Calculated properties

formula; space group; system; functional; result
trigonal SnB₂O₃F₂; P31m; aluminum-for-tin substitution (Al_Sn), 1 in 8; r²SCAN+rVV10; "a 4.482 Å; lattice parameter c 4.674 Å; mean dopant-site bond length (CN = 3) 1.893 Å; atomic volume change ΔΩ/Ω0 -0.576 %"
triclinic Mg₃Cd₄S₄Se₃; P1; -; HSE; "a 4.176 Å; b-axis lattice constant 9.305 Å; lattice parameter c 10.23 Å"
Mg3IrZn8; P3m1; Mn substituting for Mg (next to 4 Mg and 12 Zn), 1 in 9; r²SCAN; "a 5.020 Å; lattice parameter c 8.119 Å; mean dopant-site bond length (CN = 16) 2.961 Å; atomic volume change ΔΩ/Ω0 -1.212 %"
monoclinic TlSbP₂S₆; P2₁; bromine-for-sulfur substitution (Br_S) (site 4 of 6), 1 in 24; r²SCAN; "a 6.791 Å; b-axis lattice constant 7.779 Å; lattice parameter c 9.776 Å; avg. dopant–NN distance 2.308 Å; atomic volume change ΔΩ/Ω0 1.175 %"